DFT results

ordered Hf0.5Zr0.5N [Pmmn], point defect v_N^{0}, supercell size: 32 atoms, reference: pure elements by HSE (remark: doubtful: it includes the strain energy of another functional's geometry) → defect formation energy 3.52 eV
MgMn2F6 (0001) surface [R-3], 15.2 Å thick by HSE12 (remark: doubtful: the cell's symmetry or starting geometry may have kept it from a lower structure) → electron affinity 3.62 eV
ordered Cd0.5Zn0.5S0.8Se0.2 [Cm], point defect v_Zn^{0} (site 2 of 5), supercell size: 40 atoms, reference: pure elements by PET-OMat-S (machine-learned potential) → defect formation energy 3.68 eV
Ta2W2VC5 [I4/mmm] by GGA-PBEsol → density of states within about 0.4 eV of the Fermi level 0.469 states/eV per atom
CoAl5 [P-3m1] by MACE-MPA-0 (machine-learned potential) → volume 15.0 Å³/atom
Cu2GeSeTe2 (010) surface [Imm2], 12.3 Å thick by r²SCAN → surface energy 0.31 J/m2
ZrS2IBr [P-1], sheet, 2 layers by TM → electron affinity 4.61 eV
Ti2InN [P63/mmc], point defect Ru_Ti, 1 in every 16 substituted by HSE → density of states within about 0.4 eV of the Fermi level 0.380 states/eV per atom
SrIn5 [P6/mmm] by PET-OMAD-S (machine-learned potential) → volume 26.5 Å³/atom
In4Ga4SSe7 [P1], neutral S-on-Se antisite (site 1 of 7), 32-atom cell, from the pure elements by PET-OMAD-S+D3(BJ) (machine-learned potential) → defect formation energy -0.30 eV
BaSiSe3 (001) surface [C2/m], 10.7 Å thick by GGA-PBEsol → ionization energy 5.00 eV
SiBiTe3 [P-31m], sheet, 2 monolayers by HSEsol → electron affinity 3.92 eV
Mn2Co4AlGe [R-3m], point defect Cd_Mn, 1 in every 8 substituted by SevenNet-0 (machine-learned potential) → substitution energy 1.83 eV
Ta2Ti3C5 (010) surface [Immm], 8.7 Å thick by r²SCAN → mean distance to the nearest neighbour 2.123 Å, distance between the film's outermost nuclei 6.689 Å, shortest distance between two atoms 2.035 Å
Ti3WCu2 [P4/mmm], Pd substituting for Cu, 6.25% Pd by r²SCAN → density of states within about 0.4 eV of the Fermi level 1.072 states/eV per atom
InAl2Ga3Se5S [Cm] by r2SCAN-L (remark: doubtful: it includes the strain energy of another functional's geometry) → energy of mixing from InGa5Se5S and InAl5Se5S in the Cm structure -9.224 meV/atom
ordered SnS1.5Te0.5, sheet by r²SCAN → calculated widest gap near the Fermi level 0.907 eV, calculated gap between filled and empty levels 0.907 eV
ordered Ga0.75Al0.25P0.25As0.75 [P3m1], point defect Ge_P, 1 in every 4 substituted by vdW-DF-cx → calculated widest gap near the Fermi level 0.728 eV, calculated gap between filled and empty levels 0.000 eV
RaMnSbF (101) surface [P4/nmm], 8.2 Å thick by GGA-PBEsol (remark: not the ground state) → work function 2.11 eV
CuCdAlS3 (010) surface [Cm], 3.8 Å thick by r²SCAN → surface energy 0.43 J/m2
Pt5NiAs [Pmmm], Ga substituting for As, 1 in 4 by GGA-PBEsol → substitution energy -0.48 eV
Ag9Cu (101) surface [P4/m], 6.8 Å thick by HSE12 → calculated band gap 0.00 eV
CeCuOS [P4/nmm] by HISS → largest spin moment on one atom 0.916 μB
Rh2Pd [I4/mmm], point defect Ni_Rh, 1 in every 18 substituted by GGA-PBEsol → density of states within about 0.4 eV of the Fermi level 1.595 states/eV per atom, spin polarisation near the Fermi level -0.01 %, net spin moment of the cell 3.504 μB, largest spin moment on one atom 0.697 μB
ScTi2Fe3 [P4/mmm] by PBEsol+DMFT → largest lasting moment of a d shell in the paramagnet 0.191 μB, largest instantaneous moment of a d shell 1.681 μB, mass enhancement of the quasiparticles 1.349
YFePd6 [P4/mmm], point defect v_Fe^{0}, supercell size: 32 atoms, reference: pure elements by PET-OMat-S (machine-learned potential) → defect formation energy 1.43 eV
Fe2Pd8Au, (001) film, thickness ≈ 12 Å, indices referred to the ordered cell, Pt substituted for the outermost Pd by GGA-PBEsol → calculated band gap 0.00 eV
Sr2Pt4Zn3Ga [P-4m2], point defect v_Pt^{0} (site 1 of 3), periodic cell with 30 atoms by HSE → density of states within about 0.4 eV of the Fermi level 0.304 states/eV per atom
HfTa2NbN4 (11-20) surface [P3m1], 4.5 Å thick by r²SCAN → density of states within about 0.2 eV of the Fermi level 0.546 states/eV per atom
Sc3GeN [Cmcm], Bi substituting for Sc (14-fold site), 1 in 18 by r²SCAN → density of states within about 0.4 eV of the Fermi level 0.606 states/eV per atom
TaPtZn2 [P4mm], W substituting for Ta, 1 in 8 by r²SCAN → substitution energy 0.73 eV
KV5S8 [C2/m], point defect Va_V^{0} (site 2 of 3), supercell size: 28 atoms, reference: pure elements by GGA-PBEsol → defect formation energy 2.74 eV